DFT results

PET-OMat-S (machine-learned potential) run on Nb4 Ru8 Ta1 Ti3 (space group P4mm), (100) plane strained biaxially by +1%, remaining dimensions unchanged finished: E(ε) − E(0) = 4.624 meV/atom, mean in-plane stress σ∥ (positive = tensile) = 4.678 GPa
MACE-MPA-0+D3(BJ) (machine-learned potential) run on ordered In0.4Ga0.4Al0.2Sb (space group R3m), under biaxial strain of -0.75% in the (0001) plane finished: E(ε) − E(0) = 1.099 meV/atom, mean in-plane stress σ∥ (positive = tensile) = -0.765 GPa
DFT (PBE) run on ordered Ge0.5Si0.5O2 (space group Cmmm), under biaxial strain of -1% in the (100) plane finished: E(ε) − E(0) = 3.908 meV/atom, mean in-plane stress σ∥ (positive = tensile) = -6.694 GPa
DFT (PBE) run on Bi1 Cl6 Na1 Rb2 (space group P4/mmm), (001) plane strained biaxially by +2%, remaining dimensions unchanged finished: E(ε) − E(0) = 4.196 meV/atom, mean in-plane stress σ∥ (positive = tensile) = 1.050 GPa